{"compound": "interface between Bi(0001) and TiO2-terminated SrTiO3(001)", "method": "r²SCAN+rVV10 with HSE06 band edges", "electron Schottky barrier [eV]": 0.81}
{"compound": "Ni3Ge on β-Ga2O3(010)", "method": "r²SCAN with HSE06 band edges", "remark": "this method failed its lab check", "electron Schottky barrier [eV]": 1.06, "hole Schottky barrier [eV]": 3.13}
{"compound": "NdZn(100)/IrSi(011) interface", "method": "r²SCAN+rVV10", "separation work [J/m2]": 3.43, "smallest cross-interface atomic separation [Å]": 2.86, "contact potential Vc [eV]": -1.79}
{"compound": "VTc(110)/CuBS2(101) interface", "method": "r²SCAN+rVV10", "remark": "this method failed a lab check: work of separation", "separation work [J/m2]": 2.62}
{"compound": "a-HfO2–W3Si interface", "method": "r²SCAN", "remark": "a learned potential made the glass", "work function of the separated electrode [eV]": 4.282, "unrelaxed W_sep [J/m2]": 2.066}
{"compound": "P-1 HfZrO4(110) on P63/mmc Ti(10-10), which rearranged", "method": "r²SCAN+rVV10", "remark": "this method missed its lab check", "bulk static εr of the film material along the surface normal": 20.2, "bulk-crystal electronic permittivity of the film material in the film's out-of-plane direction": 4.84}
{"compound": "Mo segregated on the Ti site at the C49-TiSi2(010)/Si(001) contact interface", "system": "1.69×10¹⁴ cm⁻²", "method": "HSE06", "remark": "an idealized interface; the same calculation in r2SCAN failed its lab check", "electron Schottky barrier height shift, doped minus undoped [eV]": -0.03}
{"compound": "YbIn(100)/ZrN(100) interface", "method": "r²SCAN+rVV10", "separation work [J/m2]": 1.43, "smallest cross-interface atomic separation [Å]": 2.61, "contact potential Vc [eV]": 1.96}
{"compound": "interface between Rh2Ge and SiGe(001)", "method": "r²SCAN", "γ_int [J/m2]": -0.14}
{"compound": "a-HfSiO4–crystalline ZrN interface, with 2 interfacial O atoms per nm²", "method": "r²SCAN", "remark": "a learned potential made the glass; this method failed its lab check", "effective work function [eV]": 4.353}
{"compound": "Li2O(111) with a ZnPdF6(01-12) overlayer", "method": "r²SCAN+rVV10 with HSE06 band edges", "valence band step from the substrate to the film [eV]": -2.15, "conduction band step from the substrate to the film [eV]": -4.92}
{"compound": "ErSb on AlGaAs2(110)", "method": "r²SCAN", "γ_int [J/m2]": 0.67}